Computed values

r2SCAN meta-GGA run on Cd_i in amorphous SiO₂, charge +2 e, most stable site in each amorphous cell, cell-averaged (remark: this method missed its lab check; a learned potential made the glass) finished: distance from Cd to its nearest atom = 2.26 Å